MgAl2O4 [Fd-3m], cleavage on the (111) plane, spinel structure, cut between atomic planes 0.58 Å apart, with Mg outermost on one side and Al on the other; DFT (r2SCAN) (remark: may depend on the slab's thickness); largest magnetic moment on any atom after complete rigid separation 0.38 Bohr magnetons
a-InGaO (In:Ga = 2:1), O atom (bonded to 1 In and 2 Ga; 1.79 Å from the defect) at interstitial H (charge +1; as a hydroxyl; nearest metals In at 2.4 Å, In at 2.4 Å, In at 2.7 Å, Ga at 2.7 Å and Ga at 2.9 Å); LAK on r2SCAN geometries (remark: such values missed their lab check; a learned potential made the glass); ¹⁷O quadrupolar coupling constant C_Q 3.73 MHz
ferroelectric LiNbO3 [R3c], Cd on Li's site; DD-RSH-CAM (remark: this method missed its lab check on levels); ZPL energy for hole capture by the 0 charge state 5.34 eV; Franck–Condon relaxation energy on hole trapping by the 0 charge state 0.99 eV; average phonon energy for hole capture in charge state 0 88 meV; lower-bound Huang-Rhys factor for capture of a hole by the defect with charge 0 11.2; classical activation energy for non-radiative capture of a hole by the defect with charge 0 4.80 eV; emission maximum assuming radiative hole capture by a center of charge 0 4.35 eV
fluorinated (111) surface of cubic bixbyite Y2O3, 3.1 F atoms/nm², reaction Y(NMe2)2* + F* + HNMe2(g) → Y(NMe2)3* + HF(g) at a top Y atom (originally bonded to 3 O and 3 F), 1.94 nm² cell; HSE06-D3(BJ)//r2SCAN+rVV10 (remark: not checked against measurements; a state may be metastable); ΔE_uptake of the ligand 2.26 eV